DFT results

Ba2ScAlPo5 (Cmc21) / r²SCAN / net moment: 0.00 μB per atom
TaGa4 (Im-3m) / r²SCAN / net moment: 0.00 μB per atom
orthorhombic MnAl6 / r²SCAN / net moment: 0.00 μB per atom
monoclinic CaBiO2Cl (P2_1/m, #11) / r2SCAN+rVV10 / net moment: 0.00 μB per atom
Ba2FeNbO6 (Fm-3m) / r²SCAN / net moment: 0.00 μB per atom
cubic MgRu2Sn (Fm-3m, #225) / r²SCAN (remark: the magnetic order is undecided) / net moment: 0.14 μB per atom
monoclinic Rb2CdHfO4 (P2/m, #10) / r²SCAN / net moment: 0.00 μB per atom
tetragonal Au2Hg2Pb (I4/mmm, #139) / r²SCAN / net moment: 0.00 μB per atom
Rb2Ca2Mg3(CO3)6 (R-3) / HSE06+D3 / net moment: 0.00 μB per atom
tetragonal TlAcOF2 (P4/nmm, #129) / vdW-DF-cx / net moment: 0.00 μB per atom
orthorhombic TaRuH (Pmma, #51) / r2SCAN+rVV10 / net moment: 0.00 μB per atom
ScBH (R-3m) / r²SCAN / net moment: 0.00 μB per atom
HfCoSn (F-43m) / r²SCAN / net moment: 0.00 μB per atom
tetragonal LaEuPd6 (P4/mmm, #123) / r²SCAN (remark: the magnetic order is undecided) / net moment: 0.00 μB per atom
rock-salt VC / r2SCAN+rVV10 / net moment: 0.00 μB per atom
delta-WC / r²SCAN / net moment: 0.00 μB per atom
monoclinic CaThAsI3 (P2_1/m, #11) / r2SCAN+rVV10 / net moment: 0.00 μB per atom
Heusler LuPd2In / r²SCAN / net moment: 0.00 μB per atom
triclinic RbNa5Be8O11 (P-1, #2) / r²SCAN / net moment: 0.00 μB per atom
Y6Th2N7 (Fm-3m) / r2SCAN+rVV10 / net moment: 0.00 μB per atom
trigonal Tm3Ni2In4 (P-3m1, #164) / r²SCAN (remark: 4f moments left out) / net moment: 0.00 μB per atom
monoclinic Ca3YNi6 (Cm, #8) / r²SCAN / net moment: 0.00 μB per atom
ScZrNi2Pb2 (I-42d) / r²SCAN / net moment: 0.00 μB per atom
BaNi4In (F-43m) / r²SCAN / net moment: 0.15 μB per atom
L10 NiZn (P4/mmm, #123) / GGA-PBE / net moment: 0.00 μB per atom
tetragonal KNa2VO4 (I-42m, #121) / r²SCAN / net moment: 0.00 μB per atom
tetragonal KLaZrO4 (P-42_1m, #113) / r²SCAN / net moment: 0.00 μB per atom
triclinic Cu5Ga3S7 (P1, #1) / r²SCAN / net moment: 0.00 μB per atom
SrCa3CdF10 (Cm) / r2SCAN+rVV10 / net moment: 0.00 μB per atom
famatinite (Cu3SbS4) / r²SCAN / net moment: 0.00 μB per atom
tetragonal Zr4Cu7Al4 (I-42m, #121) / r²SCAN / net moment: 0.00 μB per atom
tetragonal Rh3In2Ge5 (I4/mmm, #139) / r²SCAN / net moment: 0.00 μB per atom